compound	symmetry	system	method	CQ(¹⁷O) [MHz]	spin density integrated over the atom's Voronoi cell [electrons]
cubic Y2O3	Ia-3	Al on Y's site next to N on O's site, charge +2, spin 1/2, on the Y site with 6 O at a mean 2.28 Å, about C1 symmetry, nucleus: O with 1 N at 1.39 Å and 3 Y at 2.27 to 2.54 Å, 1.39 Å from the atom with the most spin	r²SCAN on HSE06 geometries	-11.4	0.177
α-quartz SiO2	P3221	B on Si's site next to Zr on Si's site, charge 0, spin 1/2, about C1 symmetry, nucleus: O with 1 B at 1.49 Å and 1 Si at 1.64 Å, 2.09 Å from the atom with the most spin	r²SCAN on HSE06 geometries	7.60	0.383